Computed values

compound	case	functional	remark	result
HF-modified monoclinic HfO<sub>2</sub>(-111) (0.8 HF/nm², starting from the bare surface)	recoil ejection of Hf from the surface, θ = 0° kick along the outward normal to Hf, 25.3 eV, anchored by 6 Hf-O and 1 Hf-F bonds, 1.71 Å below the highest atom, 1.31 nm² cell, 0 K, single trajectory	r²SCAN molecular dynamics	-	ejection angle from the surface normal as the HfFO(OH) clears the surface 39 degrees; translational kinetic energy of HfFO(OH) parallel to the surface at the moment of escape 1.07 eV; internal kinetic energy of HfFO(OH) at the moment of escape 3.10 eV; E<sub>kin</sub> of the slab at the instant the ejected HfFO(OH) clears the surface 3.13 eV; displacement of the most displaced slab atom as the departing HfFO(OH) clears the surface 2.79 Å
rearranged form of amorphous InGaZnO4 with OH	recoil ejection of In from the surface, kick along the outward normal to the In atom, which has 6 In-O bonds to the surface and lies 2.19 Å below the highest atom, 1.16 nm² cell at 0 K, one trajectory after a recoil of 10.3 eV	r²SCAN molecular dynamics	may be off, as the trajectory didn't conserve energy well; a learned potential made the glass	ejection angle from the surface normal as the In(OH)<sub>3</sub> clears the surface 26 degrees; translational kinetic energy of In(OH)<sub>3</sub> parallel to the surface at the moment of escape 0.08 eV; internal kinetic energy of In(OH)<sub>3</sub> at the moment of escape 1.39 eV; E<sub>kin</sub> of the slab at the instant the ejected In(OH)<sub>3</sub> clears the surface 1.56 eV; displacement of the most displaced slab atom as the departing In(OH)<sub>3</sub> clears the surface 1.43 Å